According to SG4, BiZrMg in P4/nmm, No. 129 has an elastic modulus C33 of 143.3 GPa, an elastic modulus C44 of 22.06 GPa, a Poisson's ratio from the Hill-averaged bulk and shear moduli of 0.292, a vL (polycrystal) of 3.840 km/s, a S-wave velocity of the polycrystalline material of 2.080 km/s and an elastic-constant Debye temperature TD of 240.1 K.
At the DFT (r2SCAN) level, GaV2C in P63/mmc, No. 194 shows an elastic modulus C33 of 327.8 GPa, an elastic modulus C44 of 152.7 GPa, a Poisson's ratio from the Hill-averaged bulk and shear moduli of 0.214, a vL (polycrystal) of 7.505 km/s, a S-wave velocity of the polycrystalline material of 4.526 km/s and an elastic-constant Debye temperature TD of 654.8 K.
According to DFT (r2SCAN), Pt2MoCrTi4 in P4/mmm, No. 123 (remark: doubtful: the cells may be in different spin or electronic states, so their differences needn't come from the stated change) has an elastic modulus C33 of 331.6 GPa and an elastic modulus C44 of 41.82 GPa.
According to DFT-LDA, ordered Cd0.75Zn0.25Se0.5Te0.5 in R3m, No. 160 has an elastic modulus C33 of 90.29 GPa, an elastic modulus C44 of 13.30 GPa, a Poisson's ratio from the Hill-averaged bulk and shear moduli of 0.377, a vL (polycrystal) of 3.639 km/s, a S-wave velocity of the polycrystalline material of 1.618 km/s and an elastic-constant Debye temperature TD of 178.5 K.
At the DFT (PBEsol) level, Nb2WTaSi4P4 in I4mm, No. 107 shows an elastic modulus C33 of 422.5 GPa, an elastic modulus C44 of 103.7 GPa, a Poisson's ratio from the Hill-averaged bulk and shear moduli of 0.237, a vL (polycrystal) of 6.923 km/s, a S-wave velocity of the polycrystalline material of 4.064 km/s and an elastic-constant Debye temperature TD of 548.6 K.
At the hybrid DFT (HSE06) level, RhRu6Pt in P-6m2 shows an elastic modulus C33 of 691.4 GPa, an elastic modulus C44 of 140.1 GPa, a Poisson's ratio from the Hill-averaged bulk and shear moduli of 0.280, a vL (polycrystal) of 6.499 km/s, a S-wave velocity of the polycrystalline material of 3.594 km/s and an elastic-constant Debye temperature TD of 501.6 K.
According to DFT (PBEsol), Al5Cu2Ta in I4/mmm, No. 139 (at 6 GPa) has an elastic modulus C33 of 155.2 GPa, an elastic modulus C44 of 105.8 GPa, a Poisson's ratio from the Hill-averaged bulk and shear moduli of 0.340, a vL (polycrystal) of 5.844 km/s, a S-wave velocity of the polycrystalline material of 2.880 km/s and an elastic-constant Debye temperature TD of 402.0 K.
At the DFT (r2SCAN) level, ScAg5As in P4/mmm shows an elastic modulus C33 of 109.0 GPa, an elastic modulus C44 of 25.54 GPa, a Poisson's ratio from the Hill-averaged bulk and shear moduli of 0.386, a vL (polycrystal) of 3.770 km/s, a S-wave velocity of the polycrystalline material of 1.626 km/s and an elastic-constant Debye temperature TD of 204.0 K.
According to DFT (r2SCAN), W2GaC in P63/mmc has an elastic modulus C33 of 335.1 GPa, an elastic modulus C44 of 146.3 GPa, a Poisson's ratio from the Hill-averaged bulk and shear moduli of 0.306, a vL (polycrystal) of 5.022 km/s, a S-wave velocity of the polycrystalline material of 2.652 km/s and an elastic-constant Debye temperature TD of 373.2 K.
At the DFT (PBEsol) level, Al3Pd2Y in P6/mmm, No. 191 (lattice parameters set to UPd2Al3 values) shows an elastic modulus C33 of 264.1 GPa, an elastic modulus C44 of 72.82 GPa, a Poisson's ratio from the Hill-averaged bulk and shear moduli of 0.263, a vL (polycrystal) of 6.004 km/s, a S-wave velocity of the polycrystalline material of 3.406 km/s and an elastic-constant Debye temperature TD of 437.9 K.
According to DFT (r2SCAN), Zr4Si2CN in P-3m1 has an elastic modulus C33 of 295.9 GPa, an elastic modulus C44 of 127.4 GPa, a Poisson's ratio from the Hill-averaged bulk and shear moduli of 0.251, a vL (polycrystal) of 7.116 km/s, a S-wave velocity of the polycrystalline material of 4.101 km/s and an elastic-constant Debye temperature TD of 539.7 K.
According to DFT (PBEsol), InNaGeS4 in I-4, No. 82 has an elastic modulus C33 of 23.90 GPa, a Poisson's ratio from the Hill-averaged bulk and shear moduli of 0.346, a vL (polycrystal) of 3.207 km/s, a S-wave velocity of the polycrystalline material of 1.557 km/s and an elastic-constant Debye temperature TD of 175.4 K.